Simulation summary

Within r2SCAN, CaZnO2 [R-3m] is found to have a hole eff. mass (directional harmonic avg.) of 1.303 m₀.
BiYK₂S₄ [#10] (+2.25% uniaxial strain along [100]) was studied in HISS+SOC, where its theoretical band gap equals 2.5 eV.
Within HISS, CoS [#129] is found to have a maximum local spin moment of 0.720 μB.
Within PBEsol, Au₂CaBa [#123] is found to have a volume per atom of 26 Å3/atom.
BaNa₂S₂ [#164] was studied in WC, where its conduction-band effective mass equals 0.28 m₀.
Cu₂AuIr [#160] was studied in PBEsol, where its DOS near EF (about ±0.2 eV) equals 0.636 states/eV per atom, its average vF equals 4.272 10⁵ m/s, its Voigt–Reuss–Hill shear modulus equals 71.48 GPa, its E_Hill equals 193.1 GPa, its C11 equals 360.1 GPa and its C12 equals 181.2 GPa.
AlB₂ [#191] (+2.4% uniaxial strain along [11-20]) was studied in MACE-MPA-0 (machine-learned potential), where its lowest zone-center optical phonon frequency (negative if imaginary) equals 227.5 cm-1.
CaMgScAg3 [I4/mmm] was studied in r2SCAN, where its theoretical band gap equals 0.0 eV.
hcp Ru [P63/mmc] (-1% uniaxial strain along [1-100]) was studied in AM05, where its DOS near EF (about ±0.2 eV) equals 0.763 states/eV per atom, its average vF equals 6.782 10⁵ m/s, its energy difference ΔE with respect to the unstrained lattice equals 2.316 meV per atom and its uniaxial normal stress (compression negative) equals -5.755 GPa.
ScKTe₂ [#194] was studied in r2SCAN, where its total (electronic + ionic) dielectric constant equals 14.
In experiments on MgSiO3 (enstatite, Pbca), the band gap is 8.8 eV (300 K, normal-incidence specular reflectance). MgSiO₃ post-perovskite [#63] was studied in HSE06, where its theoretical band gap equals 7.0 eV.
Ga2Sb2S3Te3 [R-3m] was studied in HSE06+D3(BJ), where its formation enthalpy equals -0.3 eV atom⁻¹.